Calculated properties

Within HSE06, As replacing Ga near the interface between a HfO₂ overlayer and GaAs(110) (1.1 Å into the GaAs from interface 2, the lower (110) face of GaAs against HfO₂, site bonded to 3 As + 1 O) (remark: one site in one model; this method missed its lab check) is found to have an isotropic 75As hyperfine parameter at the most spin-polarized atom in charge state +1 of 1162.8 MHz.

Within transition-state theory on r²SCAN+rVV10, a Zr monomer on Re(0001) (remark: this method missed its lab check on barriers) is found to have a single-path hopping rate in the most favorable direction at 25 °C of 1.4e+08 s⁻¹, a single-path hopping rate in the most favorable direction at 100 °C of 9.6e+08 s⁻¹, a single-path hopping rate in the most favorable direction at 250 °C of 8.6e+09 s⁻¹ and a single-path hopping rate in the most favorable direction at 400 °C of 2.9e+10 s⁻¹.

Within rev-vdW-DF2, a bilayer of PtSSe (S-Pt-Se from the bottom) on PtSe₂ in AbC CaB stacking (stacking sequence read from the bottom up, capital letters denote anions, lattice-matched by strain) (remark: not checked against measurements) is found to have an out-of-plane potential difference (top minus bottom, in vacuum) of 566.7 mV.

The band of the symmetric C-H stretch of CH3 bonded to N (one mode per cell) at the reacting site after the step SiMe3(NMe2) → SiMe3* + NMe2* on bare monoclinic ZrO2(-111) (1.3 nm² cell) was studied in r²SCAN+rVV10 (remark: the product may have lower forms), where its ⟨d⟩ of the stretching bonds equals 1.101 angstrom and its axial component of the bond's Cartesian interatomic force constant equals 27.5 eV/Å².

Within r²SCAN with half a core hole, an O atom (neighbours Ga at 1.80 Å (which has 4 O), Zn at 1.91 Å (2 O), In at 2.12 Å (5 O); 3.22 Å from the defect) at an O vacancy (charge 0; the missing O was bonded to 2 In, 1 Ga and 1 Zn; nearest metals Ga at 1.6 Å, Zn at 1.7 Å, In at 2.5 Å, In at 3.2 Å and Ga at 3.8 Å) in amorphous InGaZnO4 of low density (5.24 g/cm³) (remark: such values missed their lab check; a learned potential made the glass) is found to have a shift in the O K-edge absorption threshold with respect to the same atom without the defect of -0.64 eV and an O K-edge absorption centroid shift relative to the same atom without the defect of 0.08 eV.

Within HISS, F on O's site in amorphous In-Zn oxide (In:Zn = 1:2) (at an O site originally bonded to Zn at 2.02 Å, Zn at 2.04 Å, In at 2.09 Å, In at 2.16 Å) (remark: a learned potential made the glass; not checked against measurements; one site in one model) is found to have a Fermi level, counted upwards from the conduction band minimum, at which the ion takes two electrons and parts into a neutral O vacancy and a distant ion (charge +1) of 0.45 eV.

Within r2SCAN, an O atom (bonded to 3 In and 1 Ga; 3.18 Å from the defect) at interstitial H (charge -1; as H on metal; nearest metals Zn at 1.6 Å, In at 2.4 Å, Ga at 2.9 Å, In at 3.0 Å and In at 3.0 Å) in amorphous mixed oxide of indium, gallium and zinc in the atomic proportions 4:1:1 (remark: not checked against measurements; a learned potential made the glass; usually not the lowest form at this charge; without the cell's charged background, about 0.2 eV higher per unit of positive charge; with the core hole its sign may differ) is found to have an initial-state chemical shift of the O 1s binding energy from its mean in the defect-free film of 0.71 eV and a defect-induced initial-state shift in the O 1s binding energy of the same atom of -0.14 eV.

Within r2SCAN, a substitutional N impurity at the O site complexed with a substitutional Ga impurity at the Al site in α-Al₂O₃ (space group R3̄c, #167) (charge +4, C1 symmetry, atom: the defect's N, with 2 O and 2 Al as neighbours) is found to have a highest local vibrational mode (LVM) frequency with only this atom allowed to move of 839 cm-1, a second-highest vibrational wavenumber from the single-atom partial Hessian (all other atoms frozen) of 727 cm-1 and a single-atom vibrational frequency in the softest direction with all other atoms frozen of 453 cm-1.

Hg on C's site in C (space group Fd-3m) (charge -1, spin 1/2, about C3v symmetry, nucleus: C with 3 C at 1.48 to 1.51 Å and 1 Hg at 1.92 Å, 3.12 Å from the atom with the most spin, mean of 3 alike) was studied in HSE06, where its smallest-magnitude principal value of the ¹³C hyperfine tensor equals -2.49 MHz, its ¹³C hyperfine principal value A2 (intermediate in magnitude) equals -3.29 MHz, its A(¹³C) principal value (largest in magnitude) equals 15.2 MHz and its core polarisation term of the ¹³C isotropic HFCC equals -6.74 MHz.

An ordered monolayer of the amine C18H39N (R-NH2 → RNH2*, R = octadecyl) on clean Ti(0001) single-crystal surface (molecular coverage 5.39 nm⁻², 2 per periodic cell) was studied in optB88-vdW on rev-vdW-DF2 geometries (remark: not checked against measurements; r2SCAN+rVV10's magnetism here may be an artefact; noisy by about 0.05 eV), where its work function of the surface without the monolayer equals 4.58 eV.

An ordered monolayer of the carboxylic acid C12H24O2 (R-COOH → RCOO* + ½ H2, R = undecyl) on clean Ta(110) single-crystal surface (molecular coverage 5.21 nm⁻², 2 per periodic cell) was studied in BEEF-vdW on rev-vdW-DF2 geometries (remark: not checked against measurements), where its work function of the surface without the monolayer equals 5.01 eV.

amorphous gallium zinc oxide (Ga:Zn = 1:1 in atomic ratio) with interstitial chlorine (site where the -1 charge state is a chloride anion, Cl coordinated to three Zn atoms at 2.27, 2.59 and 2.73 Å, EF at the conduction band edge, with respect to 1/2 Cl₂) was studied in HSE06 (remark: a learned potential made the glass; not checked against measurements; one site in one model; includes a lasting rearrangement of the glass), where its formation energy in charge state -1 equals -2.12 eV.